Relaxed structures from a DFT study of an N vacancy near the interface of SiO2 on the polar faces of Al0.25Ga0.75N

They can include metastable forms and reference structures, such as a clean host or a free molecule. Learned potentials proposed many of the starting structures, and made any amorphous part.

A periodic cell (Al20Ga59H6N74O73Si33, charge -2, net moment 1 μB), relaxed in r2SCAN:
265
Lattice="11.4786 0 0 -0.4415 11.4701 0 0.8757 -0.6175 24.9292" pbc="T T T"
N 2.27 8.829 0.405
N 8.463 7.174 0.483
N 9.367 4.145 0.648
N 4.588 11.045 0.557
N 6.212 4.878 0.712
N 3.266 5.701 0.685
N 0.126 6.433 0.663
N 5.396 7.911 0.657
N 1.84 0.399 0.825
N 7.188 1.889 0.834
N 1 3.38 0.814
N 10.724 9.551 0.804
N 7.747 10.308 0.801
N 10.339 1.125 0.898
N 4.098 2.683 0.922
Ga 7.997 5.393 1.241
Ga 1.888 7.015 1.238
Ga 10.263 7.7 1.216
Ga 4.062 9.279 1.195
Ga 6.757 0.071 1.333
Ga 3.707 0.834 1.29
Ga 11.12 4.686 1.313
Ga 7.183 8.502 1.298
Al 1.019 10.05 1.258
Al 0.559 1.643 1.436
Ga 8.973 2.381 1.383
Ga 2.751 3.96 1.407
Al 4.987 6.155 1.357
Al 9.45 10.841 1.402
Ga 5.873 3.154 1.48
N 3.685 0.839 3.249
N 11.127 4.674 3.248
N 7.988 5.429 3.216
N 1.934 6.992 3.214
N 10.233 7.702 3.178
N 7.115 8.468 3.23
N 4.067 9.206 3.183
N 1.062 9.967 3.163
N 6.729 0.074 3.269
N 0.587 1.632 3.29
N 8.925 2.393 3.315
N 2.769 3.98 3.33
N 4.966 6.197 3.251
N 9.399 10.781 3.265
N 5.863 3.189 3.382
Ga 10.736 9.487 3.835
Ga 1.911 0.314 3.864
Ga 10.278 1.111 3.902
Ga 4.078 2.634 3.944
Ga 0.992 3.425 3.934
Ga 9.351 4.193 3.911
Al 6.273 4.952 3.918
Al 3.22 5.727 3.898
Ga 0.124 6.464 3.857
Ga 8.471 7.202 3.874
Al 5.378 7.967 3.853
Al 2.341 8.739 3.856
Ga 7.616 10.261 3.895
Ga 4.526 11.004 3.904
Ga 7.162 1.861 3.959
N 1.893 0.324 5.791
N 10.258 1.103 5.818
N 9.393 4.198 5.845
N 6.27 4.937 5.804
N 3.182 5.727 5.79
N 0.142 6.432 5.812
N 8.468 7.218 5.81
N 5.36 7.999 5.753
N 2.359 8.711 5.762
N 10.715 9.491 5.762
N 7.564 10.29 5.832
N 7.131 1.82 5.881
N 4.062 2.622 5.869
N 0.951 3.438 5.851
N 4.541 10.984 5.852
Ga 0.56 1.61 6.441
Al 11.134 4.683 6.446
Al 1.883 6.963 6.414
Ga 10.251 7.717 6.431
Al 4.085 9.231 6.443
Ga 1.005 10.003 6.419
Ga 9.374 10.769 6.415
Al 6.705 0.065 6.466
Ga 3.65 0.818 6.505
Ga 8.921 2.383 6.45
Ga 5.831 3.156 6.53
Ga 2.741 3.931 6.484
Ga 8.022 5.438 6.513
Ga 4.957 6.215 6.506
Ga 7.124 8.484 6.475
N 6.688 0.076 8.343
N 11.121 4.659 8.32
N 1.882 6.942 8.299
N 4.123 9.203 8.343
N 0.995 10.053 8.337
N 9.364 10.763 8.325
N 3.621 0.839 8.449
N 0.578 1.575 8.351
N 8.902 2.376 8.357
N 2.772 3.881 8.411
N 10.213 7.731 8.354
N 7.081 8.453 8.417
N 5.791 3.179 8.476
N 7.966 5.412 8.452
N 5.003 6.201 8.477
Ga 10.247 1.093 8.94
Ga 0.078 6.457 8.938
Ga 2.31 8.758 8.939
Al 1.864 0.326 9.028
Ga 7.142 1.847 9.048
Ga 0.976 3.373 9.022
Ga 9.355 4.151 9.024
Ga 10.704 9.515 9.013
Ga 7.585 10.267 8.98
Ga 4.514 11.003 9.044
Al 4.043 2.611 9.086
Ga 3.212 5.666 9.069
Ga 8.457 7.211 9.086
Al 5.372 7.965 9.122
Al 6.257 4.911 9.164
N 1.727 0.339 10.837
N 10.18 1.13 10.837
N 2.31 8.732 10.846
N 4.012 2.67 10.912
N 0.922 3.32 10.947
N 9.368 4.103 10.939
N 11.592 6.5 10.853
N 10.66 9.518 10.936
N 7.613 10.269 10.869
N 7.183 1.828 10.969
N 3.141 5.737 11.045
N 8.469 7.202 11.018
O 4.64 10.783 10.964
N 6.274 4.903 11.119
N 5.334 7.986 11.061
Al 1.828 7.009 11.24
Ga 9.36 10.814 11.422
Al 0.458 1.532 11.455
Al 8.923 2.362 11.539
Ga 11.157 4.681 11.503
Ga 5.758 3.027 11.597
Ga 7.16 8.517 11.613
Al 3.957 9.199 11.648
Ga 2.694 3.864 11.674
Ga 8.107 5.398 11.702
Ga 10.255 7.753 11.689
Ga 0.967 10.077 11.672
Ga 6.789 0.081 11.802
Ga 4.931 6.192 11.822
Ga 3.371 0.905 12.167
O 11.634 1.123 13.12
O 5.636 2.171 13.227
H 2.594 3.925 13.199
O 11.384 5.167 13.239
H 10.391 7.85 13.21
O 9.179 2.202 13.257
O 3.297 9.023 13.264
O 8.699 5.346 13.428
O 7.361 8.996 13.389
O 8.997 11.126 13.604
O 4.957 6.211 13.681
Si 7.358 10.565 13.76
Si 10.232 1.166 13.894
Si 10.109 5.284 14.199
Si 5.392 2.522 14.756
Si 3.27 9.227 14.859
O 3.858 2.948 15.04
O 6.478 3.696 15.052
O 4.178 10.54 15.083
O 10.235 4.042 15.241
Si 4.369 6.397 15.168
O 10.199 6.575 15.228
O 3.044 5.428 15.336
O 6.839 10.785 15.284
O 10.651 1.502 15.435
O 3.899 7.903 15.504
O 1.266 3.307 15.656
O 1.875 9.419 15.725
O 5.712 1.323 15.803
Si 2.782 3.887 15.782
Si 5.828 -0.274 15.901
Si 11.179 2.968 15.956
O 7.987 5.532 16.163
Si 7.336 4.042 16.347
O 5.394 6.192 16.444
Si 9.126 6.678 16.41
O 8.693 8.253 16.588
O 10.947 9.69 16.699
O 8.369 2.893 16.827
Si 1.023 9.371 17.102
O 3.152 3.833 17.351
Si 9.506 9.402 17.4
O 5.218 10.659 17.412
O 10.854 3.021 17.565
O 6.298 4.099 17.608
O 8.588 10.72 17.702
Si 5.831 5.619 17.899
O 9.703 6.277 17.879
O 1.091 7.945 17.931
Si 9.331 2.915 18.138
O 1.554 10.524 18.154
Si 3.245 4.624 18.733
O 7.125 6.254 18.705
O 1.947 5.57 18.916
O 4.541 5.601 18.866
O 9.911 8.891 18.892
Si 5.538 -0.391 18.961
O 9.159 1.558 18.989
Si 8.668 5.769 19.023
Si 8.588 0.055 19.068
O 4.568 0.908 19.102
O 8.886 4.157 19.102
Si 1.494 7.082 19.259
O 7.018 0.089 19.363
Si 1.78 -0.384 19.669
O 3.409 3.429 19.795
O 4.59 9.763 19.797
O 2.156 1.173 19.882
O 2.748 7.839 19.945
Si 3.629 1.857 20.039
O 11.287 10.859 20.1
Si 10.069 9.817 20.212
O 11.76 6.865 20.346
O 9.107 6.452 20.416
O 8.765 10.745 20.356
Si 3.379 9.132 20.683
O 2.243 10.281 20.742
Si 10.382 7.121 21.145
O 10.259 8.72 21.364
O 4.349 1.89 21.481
O 5.755 -0.28 22.083
O 3.673 8.669 22.223
Si 5.236 1.147 22.581
O 10.239 6.487 22.672
O 6.164 8.618 23.133
O 5.333 4.156 23.207
O 1.57 7.299 23.186
O 6.445 1.917 23.346
O 10.165 1.898 23.344
O 8.769 4.092 23.328
O 11.489 4.223 23.253
O 2.739 4.705 23.301
O 7.424 6.25 23.369
O 8.177 -0.571 23.526
O 1.522 0.869 23.451
O 4.694 6.583 23.496
O 8.744 8.329 23.503
Si 2.696 8.381 23.509
Ga 5.993 10.351 23.519
Ga 1.164 5.564 23.644
O 1.991 9.861 23.607
O 10.313 10.353 23.59
O 4.1 0.663 23.71
Ga 7.009 3.703 23.705
Si 8.978 6.751 23.676
Si 10.19 3.443 23.763
Si 4.191 5.06 23.816
Si 6.157 7.215 23.811
Ga 11.259 0.592 23.857
Si 2.691 -0.061 23.998
Si 8.84 9.852 23.964
H 8.022 1.242 24.738
H 1.906 2.753 24.718
H 11.546 9.021 24.712
H 5.06 2.113 24.839

A periodic cell (Al20Ga59H6N74O73Si33, charge +2, net moment 1 μB), relaxed in r2SCAN:
265
Lattice="11.4786 0 0 -0.4415 11.4701 0 0.8757 -0.6175 24.9292" pbc="T T T"
N 8.512 7.153 0.487
N 2.322 8.815 0.459
N 4.645 11.046 0.593
N 9.428 4.138 0.69
N 3.316 5.695 0.732
N 0.184 6.426 0.72
N 5.436 7.913 0.693
N 6.261 4.875 0.756
N 1.904 0.397 0.875
N 10.397 1.112 0.937
N 7.249 1.886 0.878
N 1.056 3.373 0.859
N 10.775 9.54 0.852
N 7.806 10.31 0.855
N 4.154 2.675 0.961
Ga 10.313 7.689 1.236
Ga 4.114 9.282 1.22
Ga 3.767 0.828 1.314
Ga 11.178 4.678 1.347
Ga 8.052 5.384 1.255
Ga 1.945 7.01 1.279
Ga 7.239 8.494 1.301
Al 1.075 10.044 1.28
Ga 6.813 0.066 1.354
Ga 9.04 2.374 1.409
Ga 2.808 3.953 1.435
Al 5.04 6.153 1.384
Al 9.511 10.834 1.441
Al 0.617 1.636 1.466
Ga 5.931 3.151 1.502
N 10.302 7.695 3.227
N 4.135 9.202 3.233
N 1.13 9.957 3.207
N 6.806 0.064 3.314
N 3.755 0.83 3.296
N 0.654 1.62 3.335
N 11.2 4.665 3.299
N 8.062 5.423 3.252
N 5.032 6.194 3.292
N 2.001 6.986 3.274
N 7.188 8.455 3.258
N 9.48 10.77 3.319
N 9.008 2.382 3.36
N 5.934 3.185 3.42
N 2.834 3.973 3.375
Ga 1.976 0.3 3.872
Ga 10.355 1.098 3.936
Ga 4.148 2.631 3.945
Ga 9.422 4.189 3.927
Al 6.347 4.953 3.927
Al 3.29 5.721 3.919
Ga 0.194 6.454 3.881
Ga 8.541 7.194 3.893
Al 5.454 7.962 3.864
Al 2.41 8.733 3.884
Ga 10.814 9.474 3.866
Ga 7.698 10.24 3.898
Ga 4.602 10.995 3.91
Ga 7.24 1.858 3.953
Ga 1.059 3.411 3.955
N 1.972 0.305 5.827
N 6.356 4.946 5.836
N 3.265 5.722 5.835
N 5.45 7.994 5.788
N 2.439 8.706 5.823
N 10.812 9.479 5.83
N 10.354 1.079 5.887
N 7.227 1.825 5.896
N 4.144 2.621 5.898
N 1.028 3.411 5.897
N 9.476 4.189 5.884
N 0.22 6.414 5.872
N 8.55 7.21 5.861
N 7.67 10.263 5.866
N 4.64 10.979 5.897
Al 6.829 0.062 6.415
Ga 9.015 2.377 6.442
Al 1.96 6.951 6.432
Ga 10.333 7.702 6.449
Al 4.175 9.219 6.437
Ga 9.466 10.743 6.446
Ga 3.728 0.812 6.456
Ga 0.661 1.588 6.473
Ga 5.923 3.158 6.483
Ga 2.81 3.924 6.471
Al 11.215 4.658 6.467
Ga 8.114 5.427 6.526
Ga 5.041 6.219 6.509
Ga 7.207 8.469 6.49
Ga 1.098 9.999 6.454
N 6.891 0.092 8.312
N 1.967 6.927 8.35
N 3.715 0.836 8.436
N 0.706 1.527 8.432
N 9.016 2.362 8.373
N 2.843 3.867 8.425
N 11.215 4.612 8.37
N 10.302 7.719 8.407
N 4.223 9.201 8.373
N 1.118 10.056 8.436
N 9.477 10.723 8.42
N 5.889 3.188 8.461
N 8.068 5.398 8.5
N 5.09 6.22 8.529
N 7.162 8.44 8.489
Ga 10.356 1.088 8.93
Ga 0.148 6.416 8.93
Ga 2.429 8.729 8.933
Ga 4.668 11.032 8.879
Ga 7.254 1.898 8.984
Al 4.146 2.615 8.962
Ga 3.306 5.638 9.037
Ga 10.838 9.473 9.033
Ga 7.699 10.219 8.981
Al 2.009 0.32 9.077
Ga 1.064 3.334 9.065
Ga 9.448 4.118 9.051
Al 6.343 4.916 9.137
Ga 8.545 7.194 9.112
Al 5.447 7.981 9.179
N 10.318 1.094 10.84
N 4.1 2.622 10.81
N 0.165 6.429 10.858
N 2.393 8.64 10.876
N 7.233 1.823 10.986
N 0.999 3.223 11.039
N 9.43 3.997 10.99
N 3.218 5.656 11.042
N 10.844 9.512 11.036
N 7.662 10.238 11.025
N 2.03 0.325 11.065
N 6.323 4.878 11.113
N 8.548 7.193 11.069
Ga 6.658 0.011 11.183
Al 1.888 6.896 11.167
N 5.353 8.058 11.216
Ga 9.478 10.793 11.335
Ga 11.212 4.612 11.52
Al 0.537 1.436 11.617
Al 9.009 2.238 11.61
Ga 5.824 3.038 11.574
Ga 1.167 9.981 11.629
Ga 3.774 0.982 11.704
Ga 2.756 3.832 11.673
Ga 8.169 5.342 11.662
Ga 10.358 7.682 11.723
Ga 4.98 6.158 11.819
Ga 7.234 8.455 11.766
Al 3.898 9.207 11.832
O 4.489 10.917 11.84
O 5.097 1.942 13.07
O 11.556 0.636 13.153
H 2.852 3.689 13.192
O 11.396 5.17 13.242
H 10.574 7.869 13.231
O 2.439 9.656 13.151
O 9.139 1.69 13.271
O 8.679 5.208 13.391
O 7.569 8.669 13.585
O 4.998 6.056 13.653
Si 10.22 0.806 14.088
Si 10.09 5.238 14.158
O 9.097 10.758 14.346
O 3.247 7.707 14.586
Si 5.209 2.299 14.668
O 6.324 3.498 14.736
Si 2.886 9.269 14.695
Si 7.958 9.662 14.752
O 4.237 10.145 14.802
Si 4.108 6.373 14.958
O 10.063 6.599 15.11
O 3.744 2.685 15.221
O 10.174 3.998 15.171
O 2.999 5.214 15.228
O 5.728 1.014 15.493
O 10.666 1.445 15.498
O 6.715 10.325 15.503
O 1.164 3.221 15.634
Si 2.683 3.747 15.841
O 7.656 5.751 15.8
Si 5.235 10.908 15.817
O 1.867 9.531 15.894
Si 11.081 2.949 15.971
Si 7.059 4.202 16.006
Si 8.848 6.819 16.108
O 8.634 8.644 16.083
O 4.963 6.672 16.339
O 8.123 3.165 16.625
O 10.95 9.787 16.676
O 5.89 4.38 17.113
Si 0.976 9.438 17.244
Si 9.485 9.646 17.302
O 4.691 10.599 17.291
O 2.896 3.817 17.416
O 10.604 3.103 17.525
O 8.584 10.968 17.5
O 9.251 6.664 17.643
Si 5.483 5.848 17.671
O 0.992 7.97 17.947
Si 9.034 3.119 17.976
O 1.468 10.573 18.295
O 6.793 6.43 18.466
O 4.295 5.67 18.729
O 8.713 1.781 18.809
Si 3.042 4.636 18.784
Si 8.332 6.014 18.841
O 9.671 9.041 18.771
Si 5.266 -0.408 18.852
Si 8.383 0.211 18.873
O 8.616 4.42 18.853
O 6.822 -0.04 18.988
O 1.738 5.57 19.01
O 4.419 0.957 19.081
Si 1.328 7.107 19.312
Si 1.656 -0.347 19.823
O 3.326 3.467 19.846
O 4.378 9.794 19.77
O 2.067 1.197 20.043
O 2.577 7.846 20.009
Si 3.548 1.89 20.112
Si 9.833 9.946 20.147
O 11.132 10.889 20.125
O 8.826 6.63 20.23
O 8.593 10.967 20.17
O 11.496 7.001 20.268
Si 3.237 9.135 20.735
O 2.083 10.265 20.874
Si 10.102 7.214 21.048
O 9.893 8.812 21.268
O 4.368 1.902 21.495
O 5.82 -0.257 22.068
O 3.656 8.662 22.232
O 10.057 6.489 22.512
Si 5.271 1.154 22.591
O 5.373 4.18 23.234
O 1.586 7.292 23.239
O 6.148 8.627 23.164
O 11.474 4.309 23.276
O 6.467 1.927 23.372
O 10.236 1.912 23.379
O 8.8 4.104 23.391
O 2.772 4.666 23.356
O 7.395 6.24 23.398
O 1.573 0.853 23.497
O 4.674 6.6 23.548
Ga 6.037 10.369 23.52
O 8.226 -0.576 23.567
O 8.734 8.316 23.59
Si 2.732 8.356 23.558
O 10.359 10.332 23.62
O 4.154 0.633 23.726
Ga 7.039 3.707 23.734
Ga 1.222 5.557 23.693
Si 8.951 6.726 23.68
O 2.033 9.837 23.696
Si 10.232 3.457 23.799
Si 6.15 7.225 23.843
Ga 11.306 0.578 23.887
Si 4.221 5.055 23.856
Si 2.743 -0.075 24.041
Si 8.886 9.845 24.01
H 8.087 1.241 24.781
H 1.965 2.744 24.763
H 11.597 9.014 24.76
H 5.121 2.1 24.876

A periodic cell (Al20Ga59H6N74O73Si33, charge +2, net moment 1 μB), relaxed in r2SCAN:
265
Lattice="11.4786 0 0 -0.4415 11.4701 0 0.8757 -0.6175 24.9292" pbc="T T T"
N 8.479 7.156 0.48
N 2.285 8.812 0.454
N 4.605 11.038 0.595
N 9.386 4.131 0.691
N 3.281 5.689 0.726
N 0.147 6.421 0.711
N 5.404 7.903 0.691
N 6.225 4.866 0.758
N 7.761 10.298 0.848
N 1.862 0.388 0.875
N 10.352 1.109 0.946
N 7.206 1.875 0.885
N 1.016 3.365 0.856
N 10.735 9.537 0.852
N 4.117 2.666 0.968
Ga 10.274 7.684 1.23
Ga 4.078 9.272 1.217
Ga 3.726 0.818 1.316
Ga 11.138 4.672 1.338
Ga 8.014 5.384 1.25
Ga 1.907 7.002 1.27
Ga 7.201 8.486 1.304
Al 1.034 10.036 1.279
Ga 6.771 0.055 1.36
Ga 8.992 2.368 1.417
Ga 2.768 3.946 1.427
Al 5.003 6.144 1.383
Al 9.464 10.827 1.439
Al 0.575 1.628 1.466
Ga 5.893 3.143 1.51
N 10.252 7.682 3.22
N 4.089 9.189 3.235
N 1.079 9.944 3.207
N 6.752 0.05 3.322
N 3.708 0.816 3.299
N 0.604 1.608 3.335
N 11.149 4.652 3.29
N 8.012 5.414 3.25
N 4.988 6.181 3.292
N 1.954 6.971 3.267
N 7.139 8.448 3.264
N 9.419 10.758 3.319
N 8.949 2.369 3.37
N 5.888 3.169 3.43
N 2.788 3.959 3.368
Ga 1.928 0.289 3.869
Ga 10.3 1.085 3.929
Ga 4.098 2.618 3.947
Ga 1.013 3.403 3.947
Ga 9.371 4.178 3.922
Al 6.3 4.938 3.93
Al 3.244 5.705 3.914
Ga 0.143 6.441 3.87
Ga 8.491 7.183 3.892
Al 5.405 7.948 3.868
Al 2.362 8.717 3.877
Ga 10.757 9.462 3.856
Ga 7.639 10.233 3.917
Ga 4.551 10.98 3.922
Ga 7.183 1.836 3.978
N 1.915 0.292 5.824
N 6.303 4.922 5.841
N 3.215 5.698 5.829
N 5.396 7.976 5.797
N 2.384 8.682 5.815
N 10.741 9.464 5.819
N 10.289 1.062 5.879
N 7.158 1.79 5.933
N 4.087 2.602 5.899
N 0.976 3.401 5.887
N 9.419 4.173 5.88
N 0.161 6.397 5.859
N 8.49 7.195 5.86
N 7.594 10.259 5.897
N 4.575 10.959 5.918
Ga 0.595 1.58 6.45
Ga 8.954 2.363 6.438
Al 1.904 6.922 6.413
Ga 10.274 7.683 6.439
Al 4.115 9.195 6.441
Ga 1.032 9.977 6.424
Ga 9.399 10.73 6.446
Al 6.744 0.037 6.486
Ga 3.667 0.801 6.467
Ga 5.858 3.141 6.502
Ga 2.759 3.903 6.479
Al 11.159 4.641 6.46
Ga 8.059 5.411 6.528
Ga 4.988 6.195 6.509
Ga 7.153 8.454 6.501
N 1.909 6.884 8.323
N 6.734 0.043 8.44
N 0.625 1.523 8.395
N 8.943 2.345 8.366
N 2.793 3.839 8.436
N 11.156 4.59 8.361
N 10.239 7.695 8.395
N 4.154 9.165 8.386
N 1.04 10.022 8.39
N 9.39 10.71 8.422
N 3.64 0.82 8.455
N 5.822 3.167 8.481
N 8.014 5.38 8.502
N 5.039 6.192 8.527
N 7.111 8.427 8.503
Ga 10.288 1.077 8.917
Ga 0.092 6.394 8.915
Ga 2.34 8.684 8.886
Ga 4.504 10.978 8.915
Al 1.908 0.297 9.022
Ga 7.187 1.881 8.989
Al 4.085 2.592 9.024
Ga 3.255 5.614 9.041
Ga 10.759 9.453 9.008
Ga 7.624 10.204 9.023
Ga 1.01 3.316 9.058
Ga 9.393 4.101 9.052
Ga 8.491 7.173 9.119
Al 6.296 4.894 9.153
Al 5.403 7.944 9.175
N 10.255 1.093 10.82
N 11.6 6.419 10.837
N 2.333 8.615 10.823
N 1.876 0.278 10.926
N 4.065 2.604 10.878
N 7.232 1.852 10.964
N 0.966 3.207 11.032
N 9.405 4.004 10.994
N 3.183 5.655 11.044
N 10.783 9.477 11.006
O 4.563 10.874 11.049
N 6.304 4.87 11.122
N 8.504 7.185 11.077
N 7.637 10.242 11.087
Al 1.842 6.878 11.171
N 5.336 8.034 11.194
Ga 6.768 0.1 11.368
Ga 9.476 10.795 11.36
Ga 11.191 4.606 11.515
Ga 1.119 9.966 11.504
Al 0.484 1.413 11.565
Al 8.995 2.257 11.612
Ga 5.8 3.033 11.613
Ga 2.722 3.827 11.695
Ga 8.146 5.338 11.694
Ga 10.316 7.665 11.712
Al 3.893 9.224 11.668
Ga 3.533 0.999 11.846
Ga 4.955 6.147 11.82
Ga 7.203 8.44 11.796
O 11.514 0.582 13.091
O 5.488 1.948 13.129
O 2.68 9.646 13.058
H 2.791 3.756 13.217
O 11.463 5.194 13.22
H 10.554 7.867 13.214
O 9.131 1.694 13.273
O 8.76 5.25 13.399
O 5.054 6.072 13.646
O 7.561 8.688 13.612
Si 10.228 0.812 14.079
Si 10.174 5.273 14.162
O 9.111 10.77 14.361
Si 5.4 2.364 14.697
O 3.441 7.801 14.691
Si 3.04 9.35 14.657
O 6.461 3.599 14.807
Si 7.985 9.667 14.781
O 4.314 10.33 14.798
Si 4.216 6.404 14.983
O 3.896 2.77 15.144
O 10.165 6.633 15.117
O 10.293 4.035 15.178
O 3.063 5.28 15.23
O 10.752 1.476 15.45
O 5.868 1.115 15.618
O 1.289 3.224 15.623
O 6.77 10.347 15.558
Si 2.807 3.781 15.805
O 1.93 9.595 15.798
O 7.783 5.777 15.855
Si 5.318 11 15.871
Si 11.2 2.965 15.954
Si 7.202 4.232 16.087
Si 8.968 6.85 16.138
O 8.707 8.662 16.097
O 5.107 6.626 16.354
O 8.273 3.175 16.655
O 11.026 9.815 16.653
O 6.063 4.373 17.228
Si 1.072 9.477 17.177
Si 9.57 9.677 17.302
O 4.755 10.632 17.325
O 3.051 3.844 17.381
O 10.747 3.091 17.52
O 8.674 11 17.512
Si 5.612 5.85 17.717
O 9.386 6.695 17.668
O 1.086 8.015 17.905
Si 9.185 3.129 18.002
O 1.562 10.609 18.235
O 6.919 6.457 18.501
O 8.849 1.799 18.848
Si 3.14 4.669 18.754
O 4.402 5.696 18.754
O 9.751 9.056 18.764
Si 5.352 -0.376 18.884
Si 8.478 0.236 18.893
O 8.778 4.444 18.866
O 1.833 5.61 18.94
Si 8.461 6.035 18.858
O 6.91 0.007 18.998
O 4.506 0.988 19.117
Si 1.411 7.139 19.271
Si 1.729 -0.315 19.761
O 3.381 3.501 19.829
O 4.468 9.819 19.797
O 2.116 1.234 19.983
O 2.652 7.88 19.982
Si 3.593 1.925 20.104
Si 9.923 9.957 20.137
O 11.205 10.918 20.061
O 8.668 10.961 20.185
O 8.929 6.656 20.252
O 11.592 7.006 20.253
Si 3.295 9.166 20.729
O 2.145 10.307 20.831
Si 10.209 7.233 21.062
O 10.026 8.835 21.268
O 4.349 1.933 21.522
O 5.79 -0.246 22.077
O 3.652 8.684 22.241
O 10.108 6.513 22.534
Si 5.241 1.161 22.608
O 5.353 4.183 23.23
O 1.573 7.287 23.221
O 6.135 8.627 23.171
O 11.455 4.288 23.284
O 2.747 4.669 23.347
O 6.437 1.925 23.4
O 10.191 1.907 23.379
O 8.774 4.11 23.384
O 7.389 6.248 23.386
O 1.535 0.857 23.505
O 4.658 6.598 23.542
Si 2.706 8.362 23.548
Ga 6.004 10.368 23.524
O 8.192 -0.571 23.568
O 8.725 8.324 23.554
O 10.327 10.338 23.633
O 4.117 0.631 23.732
Ga 7.014 3.706 23.737
Ga 1.193 5.554 23.683
Si 8.948 6.737 23.663
O 1.993 9.837 23.682
Si 10.198 3.451 23.799
Si 4.196 5.055 23.848
Si 6.135 7.22 23.838
Ga 11.267 0.583 23.894
Si 2.704 -0.078 24.04
Si 8.85 9.846 24.005
H 8.041 1.231 24.788
H 1.923 2.731 24.759
H 11.555 9.015 24.759
H 5.094 2.092 24.883
